Computed values

| formula | case | functional | remark | initial state (IS) energy with the noninteracting neutral passivated defect and HF gas molecule as the reference [eV] | E(TS) w.r.t. isolated passivated site (q = 0) + gas-phase HF [eV] | ΔE of the final state (reference: passivated site alone at q = 0 and free HF) [eV] | reaction energy from isolated reactants to isolated products [eV] |
|---|---|---|---|---|---|---|---|
| Si DB backed by three N atoms near the interface of Si₃N₄ with the polar faces of Al₀.₂₅Ga₀.₇₅N | 1.0 Å into the amorphous Si3N4 from interface 2, the N face, (000-1), of Al0.25Ga0.75N against Si3N4, total charge 0, reaction: Si-H + HF → Si-F + H2 | HSE06 | one path at one site in one model; not checked against measurements | -0.28 | 1.67 | -0.09 | -1.23 |